Calculated properties

Hf-Pt-Zn-Hg compound Hf2Pt2ZnHg (P-1) by TM (remark: doubtful: the cell and its end members may not have kept one structure) → enthalpy of mixing ΔH_mix from the Cmcm end members HfPtZn and HfPtHg -6.102 meV/atom